Formula	Symmetry	Case	Method	Remark	Result
alphaII-vanadium oxyphosphate	-	v_V, at the defect's most favorable μ limit	r²SCAN+rVV10 with HSE06 band edges	further charges may be stable	defect formation energy with EF halfway between the VBM and CBM 7.06 eV
cuspidine-type Pr4Ga2O9	-	V_Pr, 4e site at (0.17, 0.62, 0.57), most favorable growth conditions for the defect	r²SCAN with HSE06 band edges	further charges may be stable	formation energy in the +3 charge state with the Fermi level at the valence band maximum 3.04 eV; formation energy in the +2 charge state with the Fermi level at the valence band maximum 2.77 eV; formation energy in the +1 charge state with the Fermi level at the valence band maximum 3.92 eV; formation energy in the 0 charge state with the Fermi level at the valence band maximum 5.28 eV; formation energy in the -1 charge state with the Fermi level at the valence band maximum 7.05 eV; formation energy in the -2 charge state with the Fermi level at the valence band maximum 9.00 eV
C12H12Dy2N2O16(100)	#2	top layer H (out of CH), then H (out of HN), H, a half-occupied layer of O, N (out of HN), C, C, CHO (out of CH2O) and 2 O, from the bulk band edges	HSE06	4f levels left out	E_vac − E_VBM 6.6 eV
Sr3Pd4Bi4	Immm	(010) surface, ending in Sr3Pd4Bi4 over Sr3Pd4Bi4	r²SCAN+rVV10	-	surface energy per unit area 0.9 J m⁻²
clinopyroxene zinc metasilicate	#15	H_i	DD-RSH-CAM	-	(+/-) thermodynamic transition level above the valence band edge 6.11 eV; (+/-) thermodynamic transition level below the conduction band edge 1.71 eV
distrontium diborate(211)	#14	top layer 2 O, then 2 O and Sr2B2O2, from the bulk band edges	HSE06	-	E_vac − E_VBM 6.6 eV
CdSbS2Br(100)	#12	top layer Sb, then S, from the bulk band edges	HSE06	-	E_vac − E_VBM 5.9 eV
CaAl2O4	P21/c	O vacancy, site 4e at 0.49 0.66 0.56	HSE06	further charges may be stable	(2+/0) thermodynamic transition level above the valence band edge 3.79 eV; (2+/0) thermodynamic transition level below the conduction band edge 2.47 eV
C12H8Hg2I4N6(11-1)	#2	top layer I (out of HgNI), then Hg (out of HgNI), I, H (out of CH3), CH2 (out of CH3) and 2 C and, on the other side, top layer H (out of CH3), then CH2 (out of CH3), 2 C, CN, CH, NI (out of HgNI), C, N, N, C, HgN (out of HgNI) and I	r²SCAN+rVV10	-	averaged surface energy E_surf 0.20 J m⁻²; average isotropic surface stress (positive = tensile) 0.1 N/m
PtSiSb	#61	Ge_Sb, at the defect's most favorable μ limit	r²SCAN with HSE06 band edges	-	formation energy in the 0 charge state with the Fermi level at the valence band maximum 0.60 eV; formation energy in the -1 charge state with the Fermi level at the valence band maximum 0.60 eV
Sc6N5(010)	#12	top layer a half-occupied layer of Sc2N, then Sc2N2	r2SCAN	-	surface energy per unit area 1.9 J m⁻²
MgTa2Ir3Sb3	#9	V_Ir, site 4a: 0.36 0.41 0.11	r²SCAN with HSE06 band edges	-	ZPL energy for hole capture by the 0 charge state 1.30 eV; relaxation energy for hole capture in charge state 0 0.11 eV; photoluminescence peak energy for radiative recombination of a valence-band hole with the defect in charge state 0 1.20 eV; free-to-bound emission linewidth at room temperature (hole capture in charge state 0) 0.17 eV
Ag2MgSiSe3S	#8	N_S	HSE06	further charges may be stable	(0/-) thermodynamic transition level above the valence band edge 0.10 eV; (0/-) thermodynamic transition level below the conduction band edge 1.80 eV
Ba3P6O6N8	P-3	N vacancy, site 6g at 0.02 0.33 0.4	DD-RSH-CAM	further charges may be stable	(+/-) thermodynamic transition level above the valence band edge 3.84 eV; (+/-) thermodynamic transition level below the conduction band edge 3.59 eV; (-/2-) thermodynamic transition level above the valence band edge 5.45 eV; (-/2-) thermodynamic transition level below the conduction band edge 1.98 eV; (2-/3-) thermodynamic transition level above the valence band edge 6.02 eV; (2-/3-) thermodynamic transition level below the conduction band edge 1.41 eV
SrIn2P2	#194	V_Sr, at the defect's most favorable μ limit	r²SCAN+rVV10 with HSE06 band edges	further charges may be stable	defect formation energy with EF halfway between the VBM and CBM 0.48 eV
AgGaGeS4	I-4	Ga vacancy	HSE06	further charges may be stable	(2+/+) thermodynamic transition level above the valence band edge 0.40 eV; (2+/+) thermodynamic transition level below the conduction band edge 2.67 eV; (+/-) thermodynamic transition level above the valence band edge 1.18 eV; (+/-) thermodynamic transition level below the conduction band edge 1.89 eV; (-/3-) thermodynamic transition level above the valence band edge 2.02 eV; (-/3-) thermodynamic transition level below the conduction band edge 1.05 eV
Sr14Nb6O29	#1	V_Sr, site 1a: 0.62 0.88 0.24	r²SCAN with HSE06 band edges	The perfect crystal gains by a distortion that a defect or a carrier set off in another calculation, so it is probably unstable at 0 K, and these numbers are for the undistorted form	zero-phonon transition energy for electron capture by the q = -1 defect 3.43 eV; reorganisation energy λ for electron capture by a centre of charge -1 1.67 eV; mean phonon energy Eph for capture of an electron by the -1 charge state 57 meV; lower bound on the electron–phonon coupling strength (Huang–Rhys S) for electron capture at defect charge -1 29.1; classical electron capture barrier ΔEb (initial charge -1) 0.46 eV; free-to-bound emission peak (radiative electron capture, initial q = -1) 1.76 eV
CaPtIn2(100)	#63	top layer CaPtIn2, then CaPtIn2	r2SCAN	-	outward relaxation of surface Ca atoms relative to the slab center -0.12 angstrom; outward relaxation of surface Pt atoms relative to the slab center -0.17 angstrom; outward relaxation of surface In atoms relative to the slab center 0.07 angstrom
YPdPtSi2(001)	#129	top layer Y, then Pt and, on the other side, top layer Si, then 2 Pd	r2SCAN	-	averaged surface energy E_surf 1.75 J m⁻²; average isotropic surface stress (positive = tensile) 0.0 N/m
Eu2Mn5Al12	#166	Fe in dilute solid solution	r2SCAN	it replaces Mn; with a chemical potential of -0.49 eV for the replaced atom	enthalpy of solution from the pure element -0.37 eV
Sc6Al2O(110)	#225	top layer a half-occupied layer of Sc, then Sc2Al2O	r2SCAN	-	mean in-plane tensile surface stress 1.0 N/m
Hf0.486Zr0.514S2	P-3m1	random alloy	r²SCAN+rVV10	-	E_form -1.8 eV/atom
In7Ga3	P-1	(01-1) surface, ending in half a plane of Ga over In	r2SCAN	-	surface energy per unit area 0.5 J m⁻²
V3Al2C	P4132	(111) surface, ending in V3C3 over 3 V	r2SCAN	-	work function 4.3 eV
Sr2GaAlSe5	#36	Ga_Al, at the defect's most favorable μ limit	r²SCAN+rVV10 with HSE06 band edges	-	defect formation energy with EF halfway between the VBM and CBM 0.15 eV
HfZrO4	Pc	Al on Zr's site next to a vacancy of O, an ordered alloy	HSE06	-	(2+/+) thermodynamic transition level above the valence band edge 0.68 eV; (2+/+) thermodynamic transition level below the conduction band edge 4.90 eV; (+/0) thermodynamic transition level above the valence band edge 4.11 eV; (+/0) thermodynamic transition level below the conduction band edge 1.47 eV; (0/-) thermodynamic transition level above the valence band edge 4.35 eV; (0/-) thermodynamic transition level below the conduction band edge 1.23 eV
alpha-trisilicon tetranitride	#159	Ti_Si, 6c site (0.08, 0.51, 0), most favorable growth conditions for this defect	r²SCAN with HSE06 band edges	-	defect formation energy with EF halfway between the VBM and CBM 1.32 eV
Ir3Si	#140	Co in dilute solid solution	r2SCAN	it replaces Ir	ΔH_sol at saturation 0.26 eV; volume difference relative to the pure host -1.9 Å³ per solute atom; impurity moment μ_imp 1.8 μB
Sr3Al2P4	#15	V_P, site (0.16, 0.08, 0.58), multiplicity 8, Wyckoff letter f	DD-RSH-CAM	-	(3+/2+) thermodynamic transition level above the valence band edge 0.40 eV; (3+/2+) thermodynamic transition level below the conduction band edge 1.78 eV; (2+/+) thermodynamic transition level above the valence band edge 0.57 eV; (2+/+) thermodynamic transition level below the conduction band edge 1.61 eV; (+/0) thermodynamic transition level above the valence band edge 1.60 eV; (+/0) thermodynamic transition level below the conduction band edge 0.57 eV
Ag2CdO4	#88	V_O, in equilibrium with the host's decomposition products	r²SCAN with HSE06 band edges	-	defect formation energy with EF halfway between the VBM and CBM 1.23 eV
AuPO4	C2/c	(110) surface, ending in half a plane of Au over 2 O	r2SCAN	-	surface energy per unit area 1.1 J m⁻²
LuY3O6	#5	Mg_Lu, 4c site (0.25, 0.28, 0.22)	HSE06	-	(+/-) thermodynamic transition level above the valence band edge 1.11 eV; (+/-) thermodynamic transition level below the conduction band edge 4.48 eV